Computed values

| formula | space group | method | remark | enthalpy of mixing ΔH_mix from the R3c end members ScInO3 and ScAlO3 [meV per atom] |
|---|---|---|---|---|
| rhombohedral AlInO6Sc2 | R3 | PBE | doubtful: it includes the strain energy of another functional's geometry | 22.00 |